DFT results

| Formula | System | Functional | Remark | ¹⁷O NMR quadrupolar coupling parameter C_Q [MHz] | Asymmetry parameter of the nuclear quadrupole interaction |
|---|---|---|---|---|---|
| a-GaZnO (Ga:Zn = 5:1) | O atom (bonded to 3 Ga; 3.30 Å from the defect) at an O vacancy (charge 0; the missing O was bonded to 3 Ga and 1 Zn; nearest metals Ga at 1.4 Å, Ga at 1.8 Å, Zn at 2.6 Å, Ga at 2.8 Å and Ga at 3.5 Å) | DFT (r2SCAN) | such values missed their lab check; a learned potential made the glass; includes a lasting rearrangement of the glass | 6.97 | 0.44 |